Simulation summary

Within ωB97M-V//ωB97X-D3(BJ), the gas-phase ion-pair formation e⁻ + GaMe(O2CH) → Ga(O2CH)⁺ + CH3⁻ + e⁻ (remark: not checked against measurements) is found to have a thermochemical threshold energy at 0 K of 10.30 eV.

Within transition-state theory on rev-vdW-DF2//r²SCAN+rVV10, the reaction BuSH → SBu* + H* (by S-H scission, opening one of the surface's Si-Si bonds; BuSH = butanethiol) on Cl-passivated Si(100)-2×1 with each dimer atom bonded to one Cl (supercell area 1.18 nm², p_gas = 10 Pa) (remark: this method missed its lab check on sticking probabilities; with estimated vibrations) is found to have a log10 of the rate constant of the reaction from the adsorbed state in s⁻¹ (250 °C) of -2.3.

the gas-phase reaction cyclo[C(CH2CH3)CH2CH2CHCHCH] → cyclo[C(CH2CH3)CH2CHCHCHCH] + H was studied in a collision-limit estimate on PBE0-D3(BJ) with Lindemann falloff (remark: not checked against measurements), where its log10 of an upper bound on the rate constant in s⁻¹ (300 °C, in 100 Pa of N2) equals -10.2.

Within r²SCAN+rVV10//rev-vdW-DF2, the reaction Ir(MeCp)(chd)(g) + 6 N2H4(g) → Ir(s) + 12 HCN(g) + 27/2 H2(g) (chd: 1,3-cyclohexadiene) (remark: this method missed its lab check, putting depositions too far uphill) is found to have an electronic reaction energy of 15.53 eV, a reaction free energy with each gas at 1 bar (200 °C) of -0.73 eV, a reaction free energy with each gas at 1 bar (300 °C) of -3.35 eV and a reaction free energy with each gas at 1 bar (400 °C) of -6.00 eV.

a single Cl-for-O substitution in an amorphous InGaZnO4 model obtained by cooling at 270 K ps⁻¹ (fourfold O site in the pristine host, with Ga at 1.84 Å, Zn at 2.05 and 2.18 Å, and In at 2.14 Å) was studied in DD-PBE0 (remark: a learned potential made the glass; not checked against measurements; one site in one model), where its transition level below conduction band (+1/-1) equals -0.03 eV.

Within scalar-relativistic r²SCAN, a pair of neutral Cd and Bi atoms in vacuum (energetically lowest electronic state obtained) is found to have an energy of the next electron configuration found above the lowest (2.6 Å apart) of 0.29 eV and an energy of the next electron configuration found above the lowest (2.8 Å apart) of 0.58 eV.

Al(N(CH3)2)F* → Al(N(CH3)2)* + F* on the Al/Ni-terminated NiAl(110) surface was studied in rev-vdW-DF2 (remark: this method missed its lab check; the top lies below the separated reactants or products), where its activation barrier from the adsorbed reactant equals 1.07 eV.

Within LDA on r²SCAN+rVV10 geometries, the 180° domain wall on (010) in polar orthorhombic (Pca21) HfO2 (with the tetragonal pattern reversed and the polar layers shifted by half a cell, at -2% biaxial strain across the polar axis) (remark: not checked against measurements) is found to have a wall energy of 369.5 mJ/m² and a barrier for the whole wall to move one step (with oxygen staying in its cation tetrahedron) of 285.6 mJ/m².

Within HSE06-D3(BJ)//r²SCAN+rVV10, the reaction O-H* + HfCp(OMe)3 → O-Hf(OMe)3* + CpH (HfCp(OMe)3 = (cyclopentadienyl)trimethoxohafnium) on amorphous MoO3 with 4.1 OH per nm² (a model of molybdenum's native oxide) (1.46 nm² cell) (remark: r2SCAN+rVV10 missed its lab check on barriers; one patch of a glass that a learned potential made) is found to have a transition-state energy (relative to the separated reactants) of -0.46 eV.

SiCl2F2(ads) → SiCl2F(ads) + F(ads) on Si-terminated PtSi(011) (axes b < a < c) was studied in harmonic transition-state theory on r²SCAN+rVV10//rev-vdW-DF2 (remark: the same calculation in rev-vdW-DF2 missed its lab check on barriers), where its log10 of the forward rate constant in s⁻¹ (200 °C) equals 3.7, its log10 of the forward rate constant in s⁻¹ (300 °C) equals 5.2, its log10 of the forward rate constant in s⁻¹ (400 °C) equals 6.3, its log10 of the backward rate constant in s⁻¹ (300 °C, per site at unit coverages) equals -6.8 and its log10 of the reaction probability per collision from the gas (300 °C) equals -7.9.

H2O2 + Nb(O)(OH)2(ONb(O)(OH)2) → Nb(O)(OH)3 + Nb(O)(OH)2(OOH) (in water) (1 molar in pure water, molecules treated as undissociated, explicit solvent omitted) was studied in ωB97M-V/SMD//B3LYP-D4 (remark: checked against only a few measurements), where its Gibbs energy of reaction at 25 °C equals 17.2 kJ/mol and its electronic energy of reaction equals 26.1 kJ/mol.

A C atom (in a molecule with no bond to the surface; bonded to 2 H, C and Si) of intact adsorbed (3-aminopropyl)triethoxysilane on amorphous SiO2 surface at a coverage of 4.1 OH per nm² (adsorbate coverage of 0.69 per nm²) was studied in HSE06 ΔSCF on r²SCAN+rVV10 geometries (remark: its lab check passed, but had no case like this; one small patch, and a learned potential made the glass; the surface is metastable, as it has a lower form), where its core-level C 1s binding energy (from the vacuum level of the adsorbate-free surface, calibrated to one measured line) equals 290.12 eV.